Simulation summary

At the DD-RSH-CAM level, Ca₂SnF₈ [C2/m] (under +1.5% shear between [010] and [001]) shows a theoretical bandgap of 11.41 eV.
According to hybrid DFT (HSE06), AlB₃As₄ [R3m] has a mean atomic volume of 15.7 Å³ per atom.
According to r²SCAN+rVV10, Sc₂Ga₃N₅ [Imm2] has a mean atomic volume of 12.5 Å³ per atom.
According to LAK, Mn₃FeRh₂ [P4/mmm] has a DOS within ~0.2 eV of E_F of 0.930 states/eV per atom, a near-E_F spin polarization of 4.99 % and a largest atomic spin magnetic moment of 3.774 Bohr magnetons.
According to DFT-LDA, Au₃Zn₂Al [Cmmm] (P = 7.5 GPa) has a DOS within ~0.2 eV of E_F of 0.211 states/eV per atom.
According to DFT-LDA, MgOBr [C2/m] has a mean atomic volume of 16.5 Å³ per atom.
At the vdW-DF-cx level, LaYCN2O2 [P3m1] (remark: without LO-TO splitting) shows a maximum zone-center phonon frequency (no LO-TO splitting) of 2076 cm⁻¹.
According to hybrid DFT (HSE06), Na₂CdHfSe₂Te₂ [Fmm2] has a ΔH_f of -0.98 eV atom⁻¹.
According to PET-OMAD-S (machine-learned potential), Sr2Pb [Fm-3m] has a G_VRH of 10.83 GPa, an E_Hill of 27.63 GPa, an elastic tensor component C11 of 40.65 GPa, an elastic tensor component C12 of 10.42 GPa, an elastic tensor component C44 of 8.65 GPa and a ν_VRH of 0.275.
According to DFT-LDA, BaMgCd [P-6m2] (using the BaMgAg cell parameters) has a DOS within ~0.2 eV of E_F of 1.060 states/eV per atom and an average Fermi velocity of 3.545 10⁵ m/s.
According to DFT (r2SCAN), Sr₂FeAuO₆ [R-3] (remark: not the ground state; doubtful) has a ΔH_f of -1.77 eV atom⁻¹.
According to DFT (r2SCAN), CaAu₂GaAl [I-4m2] has a resistivity ρ at 300 K of 17.3 μΩ cm.
According to DFT (r2SCAN), ZrAgCu₄ [F-43m] has a mean atomic volume of 13.9 Å³ per atom.
At the DFT (r2SCAN) level, Ag₃CuAu₂Sn₂ [Amm2] shows a mean atomic volume of 18.2 Å³ per atom.
At the DFT (r2SCAN) level, BaTiTa₂O₈ [C2/m] (using the BaTiV₂O₈ cell parameters) shows a theoretical min. direct gap of 3.563 eV.
According to N12, BaHBr2 [P2/m] (remark: doubtful) has a hole conductivity effective mass (directional harmonic mean) of 0.991 m0.
According to DFT (PBEsol), MoRu₂ [C2/c] has a ρ_calc of 11.80 g cm⁻³, a mean nearest-neighbour (NN) spacing of 2.636 angstrom, a lattice constant a of 8.221 angstrom, a b lattice parameter of 4.718 angstrom, a c-axis length of 5.112 angstrom and a β (conventional cell) of 122.2 degrees.
As measured, F2 (solid) at ambient pressure has a density of 1.9 g/cm³. At the r²SCAN+D3(BJ) level, F [I4/m] (at 2 GPa) (remark: doubtful) shows a lattice constant a of 8.614 angstrom, a c-axis length of 2.829 angstrom, a ρ_calc of 2.405 g cm⁻³, a mean nearest-neighbour (NN) spacing of 1.400 angstrom, a d_min(F–first shell) of 1.400 angstrom and a longest F bond length in the first coordination shell of 1.400 angstrom.
At the PBEsol+D3 level, CaGe [Cmcm] ((001)-plane biaxial strain: +3%) shows a DOS within ~0.2 eV of E_F of 0.472 states/eV per atom, a strain-induced change in total energy of 13.59 meV per atom and a mean in-plane stress σ_∥ (positive = tensile) of 3.031 GPa.
According to rigid-ion Morse (force field), Mg₃ZnSi₂O₈ [Cm] has a mean atomic volume of 9.1 Å³ per atom.
At the DFT (PBEsol) level, Ti₂PtPdGa₂ [P-6m2] shows a bulk modulus B_0 of 170 GPa.
According to DFT (PBEsol), HfZn₂ [P-3m1] has a ρ_0 × λ (∥ c) of 26.88 10⁻¹⁶ Ω m².
At the hybrid DFT (HSE06) level, Al₂Ge₂O₇ [C2/m] shows a theoretical min. direct gap of 5.747 eV.
At the PET-OMAD-S+D3(BJ) (machine-learned potential) level, Sb₂S₂Te [R-3m] shows a bulk modulus B_0 of 46 GPa.